Computed values

Crystal  System  Functional  Remark  Quadrupole coupling C_Q of ¹⁷O [MHz]  Field-gradient asymmetry η
a-InZnO (In:Zn = 2:1)  O atom (bonded to 4 In; 3.53 Å from the defect) (the higher in coupling of 2 such) at interstitial H (charge +1; as a hydroxyl; nearest metals In at 2.6 Å, In at 2.7 Å, In at 2.8 Å, In at 2.9 Å and In at 3.0 Å)  r²SCAN  such values missed their lab check; a learned potential made the glass  2.82  0.48
amorphous InGaZnO_x (In/Ga/Zn molar ratio 4/1/1)  O atom (bonded to 2 In and 1 Ga; 3.18 Å from the defect) at interstitial H (charge -1; as H on metal; nearest metals Zn at 1.6 Å, In at 2.4 Å, Ga at 2.9 Å, In at 3.0 Å and In at 3.0 Å)  r²SCAN  such values missed their lab check; a learned potential made the glass; usually not the lowest form at this charge  3.52  0.44